First-principles data

hexagonal Pd2Ge (space group #189) by HISS+SOC → DOS near EF (about ±0.4 eV) 0.170 states/eV per atom
In2SnGeP4 (space group #42), neutral v_Ge, 32-atom cell by HSE → DOS near EF (about ±0.4 eV) 0.106 states/eV per atom
InPt7 (space group #225), Cd_In, 1 in 8 by rev-vdW-DF2 → DOS near EF (about ±0.4 eV) 1.156 states/eV per atom
CoCr7Mo2Sc2 (space group #4), middle pair by AM05 → DOS near EF (about ±0.4 eV) 1.077 states/eV per atom